Calculated properties

At the HSE06 on r2SCAN geometries level, an O atom (bonded to 1 In and 2 Ga; 3.11 Å from the defect) (the lower in coupling of 2 such) at an O vacancy holding one H (charge -1; as H on metal; the missing O was bonded to 3 In and 1 Zn; nearest metals Zn at 1.6 Å, In at 1.9 Å, In at 2.4 Å, In at 2.4 Å and Ga at 3.5 Å) in am-InGaZnO4 (remark: such values missed their lab check; a learned potential made the glass; metals trap two of the electrons, and in HSE06 such forms are almost never as stable as charge +1) shows a C_Q (e²qQ/h) of ¹⁷O of 5.35 MHz.
According to harmonic transition-state theory on RPBE//rev-vdW-DF2, AlH2(N(CH3)2)* → AlH(N(CH3)2)* + H* on Al-terminated Al3Ta(110) has a log10(k1/s⁻¹), forward step, T = 200 °C of 7.4, a log10(k1/s⁻¹), forward step, T = 300 °C of 8.6, a log10(k1/s⁻¹), forward step, T = 400 °C of 9.4 and a log10 of the reactive sticking coefficient at 300 °C of 0.0.